r2SCAN on HSE06 geometries run on monoclinic HfO2 (P21/c), Sc on Hf's site next to Ta on Hf's site, charge -1, spin 1/2, about C1 symmetry, nucleus: O with 1 Ta at 2.02 Å and 2 Hf at 2.07 to 2.12 Å, 2.02 Å from the atom with the most spin finished: atomic spin population (Voronoi partitioning) = 0.035 electrons
HSE06 on r2SCAN geometries run on a-In-Zn-O (cation ratio In:Zn = 5:1), O atom (bonded to 3 In and 1 Zn; 2.69 Å from the defect) at an O vacancy holding one H (charge +1; as H on metal; the missing O was bonded to 4 In; nearest metals In at 2.0 Å, In at 2.4 Å, In at 2.4 Å, In at 2.9 Å and In at 3.4 Å) (remark: such values missed their lab check; a learned potential made the glass; the sign means little, as η is near 1) finished: ¹⁷O NMR quadrupolar coupling parameter C_Q = -2.76 MHz
RPBE//rev-vdW-DF2 run on CH3O adsorbed on N(CH3)2-precovered Mo(321) with 3.6 N(CH3)2 per nm², in-plane cell area 1.11 nm² (remark: the same calculation in rev-vdW-DF2 missed its lab check on clean surfaces) finished: energy of formation from CH4(g), H2O(g) and H2(g) = 0.98 eV, adsorption energy penalty vs. the clean surface (positive = weaker binding) = 1.15 eV
DFT-LDA run on wurtzite GaN with Li on 2.08% of the cation sites and Ti on 4.17% of the cation sites, stress-free, one quasi-random Ga45Ti2LiN48 cell, lowest unconstrained path found for polarization reversal in 48 formula units (remark: not checked against measurements) finished: ferroelectric switching barrier = 111.4 meV per formula unit
DFT-LDA run on rocksalt-structured AlN with 16.7% of its cation sites taken by Zn and 16.7% by Ge, cell and ions relaxed to zero stress, single Al32Zn8Ge8N48 SQS cell (remark: the same calculation in HSE06 missed its lab check) finished: calculated band-gap energy (counting any defect levels) = 1.63 eV
r2SCAN on HSE06 geometries run on α-quartz SiO2 (P3221), Ga on Si's site next to interstitial Li, charge -1, spin 1/2, about C1 symmetry, nucleus: O with 1 Si at 1.58 Å, 1 Li at 1.82 Å and 1 Ga at 2.01 Å, 2.01 Å from the atom with the most spin (remark: this charge is never the stable one) finished: ¹⁷O C_Q = -4.04 MHz, atomic spin population (Voronoi partitioning) = 0.012 electrons
LAK on r2SCAN geometries run on non-crystalline In–Ga–Zn oxide with [In]:[Ga]:[Zn] = 2:1:2, O atom (bonded to 3 In at 2.10 to 2.15 Å), undefected host, quenched structure no. 6 (remark: such values missed their lab check; a learned potential made the glass) finished: ¹⁷O NMR quadrupolar coupling parameter C_Q = 2.72 MHz
r2SCAN+rVV10 run on otherwise clean Si(001)-2×1, with its top layer of Ge, reaction CH2CH(CH3)2* → H* + CH2C(CH3)2(g) (β-hydride elimination; the group's β H atom goes to a surface Ge atom that is two bonds from its site) at the two atoms of one dimer (Ge-CH2CH(CH3)2 and Ge-H), 2.36 nm² cell (remark: a state with two lone dangling bonds may have a lower, spin-polarized form) finished: post-step minus pre-step surface dipole moment per cell (outward positive, any released gas excluded) = -0.17 e Å
ωB97M-V without VV10//ωB97X-D3(BJ) run on gaseous MgCp(vinyl), name: (cyclopentadienyl)(vinyl)magnesium finished: total dipole moment = 1.13 D
r2SCAN+rVV10 run on AlN(10-10) surface with one OH on every surface Al atom and one H on every surface N atom, etch step *Al + *NH2 + HF(g) → *Al-F + NH3(g) (HF turning NH2 into NH3; once the site has reacted with 1 HF), simulation cell of 0.93 nm² (remark: the surface is metastable, as it has a lower form) finished: energy of the highest occupied state of the initial slab, referenced to vacuum = -7.03 eV, LUMO level of the slab before the etch step (E_vac = 0) = -2.05 eV, vacuum-referenced energy of the slab's highest occupied state after reaction and desorption of any volatile product = -7.18 eV, E_LUMO − E_vac of the slab (after the step, any gaseous product desorbed) = -2.27 eV
r2SCAN+rVV10 run on wurtzite-phase Al0.86B0.14N(0001) layer between two platinum (111) contacts held at the same potential, fcc platinum constrained to the film's in-plane cell, ordered alloy 8 cationic layers thick with minority cations along zigzag chains, one domain, sharp interfaces, polarization directed away from the electrode next to the first layer (remark: not checked against measurements; an electrode reconstructed) finished: out-of-plane polar shift between the cation and anion sublattices at cation layer 7 = 0.56 Å, out-of-plane polar shift between the cation and anion sublattices at cation layer 8 = 0.59 Å
ωB97X-D3(BJ) run on the reactant complex of the gas-phase silylation Cu(dmap)2 + SiHCl3 → Cu(SiCl3)(dmap) + Hdmap, doublet; Hdmap: 1-dimethylamino-2-propanol, dmap: 1-dimethylamino-2-propoxide finished: Cu-O internuclear distance for the bond broken in going from reactants to products = 1.90 Å, Mayer bond order (MBO) of the Cu–O bond cleaved during the reaction = 1.07, H-Si internuclear distance for the bond broken in going from reactants to products = 1.45 Å, Mayer bond order (MBO) of the H–Si bond cleaved during the reaction = 0.94, separation of the copper and silicon atoms between which the reaction forms a bond = 3.72 Å, Mayer bond order (MBO) of the Cu–Si bond created during the reaction = 0.00
HSE06 hybrid DFT run on α-Al2O3, Au_i, minimum-energy configuration at every charge state (remark: not checked against measurements) finished: minimum eigenvalue of the elastic dipole tensor P(q = +1), electron chemical potential at the VBM (positive for a defect that expands the host) = 29.4 eV, middle of the three eigenvalues of the elastic dipole P, charge state q = +1, Fermi level pinned at the VBM, P > 0 for expansion = 33.5 eV, elastic dipole tensor, max. principal value (q = +1, E_F at VBM, > 0 for expansion) = 51.8 eV
HSE06 on r2SCAN+rVV10 geometries run on Bi/Li-substituted BaZrO3 in the perovskite structure (1 Ba-site Bi and 1 Ba-site Li per 8 f.u.), space group P4mm, lowest-energy configuration sampled, fully relaxed at zero pressure (remark: not checked against measurements) finished: calculated band-gap energy = 4.92 eV
r2SCAN meta-GGA run on Si3N4 (P31c, no. 159), α-Si3N4-type, (11-20)[0001] shear, other stresses relaxed (remark: this method missed its lab check; the indices depend on the axes' setting, which may be turned 180° about c from the usual one) finished: τ_ideal (true shear stress, first peak) = 32.5 GPa, theoretical shear strength normalised by the shear modulus = 0.238
PBEsol (partly with r2SCAN force constants) + T-matrix and Boltzmann transport run on wurtzite ZnO, Pd_Zn, orientation-averaged, defect charge +1, spin moment 3 μ_B, neglecting scattering by free electrons and holes (remark: the same calculation in r2SCAN missed its lab check on dopants that give free carriers; the defect's scattering is probably a little low; leaves out scattering by the defect's spin or reorientation) finished: critical defect density n_c for a 10% loss of lattice thermal conductivity (LTC) at room temperature = 1.2e+19 per cm³, critical defect density n_c for a 50% loss of lattice thermal conductivity (LTC) at room temperature = 2.6e+20 per cm³
RPBE run on LaSi2 (I41/amd), interstitial N (remark: not checked against measurements) finished: formation energy relative to the most stable N site in the extreme La-rich limit, where a native defect has zero formation energy = 0.49 eV
RPBE at r2SCAN's lattice run on wurtzite GaN (P63mc), Sc on Ga's site next to Si on Ga's site, charge +1, C1 symmetry, local vibrational mode: the 2nd highest of 7, mainly a stretch of N-Si finished: harmonic vibrational frequency = 785 cm-1
harmonic transition-state theory on RPBE//rev-vdW-DF2 run on the reaction SiCl4* → SiCl3* + Cl* on Ni-terminated δ-Ni2Si(100) (axes b < a < c) precovered with 22.9 Ni per nm², 1.05 nm² cell (remark: the saddle is mainly another motion than the bond's breaking; may be too fast, as any rise to the separated fragments isn't counted; further bonds break past the saddle) finished: common logarithm of the reaction probability per molecule striking the surface from the gas at 300 °C = -7.6
r2SCAN on HSE06 geometries run on sinoite (Si2N2O), Al_Si–Al_Si complex, charge 0, spin 1, about C1 symmetry, nucleus: Si with 1 O at 1.61 Å and 3 N at 1.71 to 1.73 Å, 1.73 Å from the atom with the most spin finished: atomic spin population (Voronoi partitioning) = 0.000 electrons
r2SCAN meta-GGA run on diamond cubic Si (Fd-3m), interstitial C next to interstitial F, net spin 1 μB at charge 0 and 0 μB at charge -1 (remark: such values missed their lab check) finished: E(q = 0, R_eq of q = -1) − E(q = 0, R_eq of q = 0) = 0.08 eV, Huang–Rhys S of the final charge state 0 after a vertical transition at the geometry of charge state -1 = 2.4, effective phonon frequency ħΩ for charge state 0 in the 0/-1 configuration coordinate diagram = 34 meV, E(q = -1, R_eq of q = 0) − E(q = -1, R_eq of q = -1) = 0.08 eV, Huang–Rhys S of the final charge state -1 after a vertical transition at the geometry of charge state 0 = 2.3, effective phonon frequency ħΩ for charge state -1 in the 0/-1 configuration coordinate diagram = 35 meV
r2SCAN ΔSCF on r2SCAN+rVV10 geometries run on hydroxylated hexagonal La2O3(0001), with 10.0 OH per nm², Cl atom (bonded to 3 La of the surface) of reacted Cl2 (split into 2 × Cl (on La)), coverage 0.83 per nm² (remark: its lab check passed, but had no case like this; one of several forms of this termination; the surface is metastable, as it has a lower form; other products may be lower; a little less sure, as it converged slowly) finished: BE(Cl 2p3/2) relative to E_vac of the surface prior to adsorption (single-line experimental calibration) = 202.07 eV
PBE0-D3(BJ)//ωB97X-D3(BJ) run on gas-phase reaction Ru(cymene)(chd) + CH3 → Ru(cyclo[C(CH(CH3)2)CHCHC(CH2)CHCH])(chd) + CH4, chd: 1,3-cyclohexadiene, cymene: p-cymene (remark: the same calculation in ωB97M-V missed its lab check on transition metals' reaction enthalpies) finished: ΔH_r(T = 298 K) = -59.2 kJ/mol
optB86b-vdW run on parallel bilayer of CdCl2 sliding from AbC AbC to AbC BcA stacking, stacking sequence read from the bottom up, capital letters denote anions (remark: not checked against measurements; this method probably binds layers somewhat too strongly) finished: E_bind in the AbC AbC stacking = 15.55 meV Å⁻², energy barrier for sliding out of AbC AbC stacking = 13.90 meV per unit cell, area-normalized sliding barrier from AbC AbC stacking = 1.100 meV Å⁻², ΔE_slide out of AbC BcA stacking = 13.61 meV per unit cell